DFT results

At the HSE06 level, Mn2Fe2Pd3 (space group Imm2) (+4.5% shear strain between [100] and [010]) shows a net magnetic moment μ of 2.1 μB per atom.
At the PET-MAD-S 1.6 (machine-learned potential) level, AuCdSb (space group P213, No. 198) shows a formation enthalpy of 0.0 eV/atom.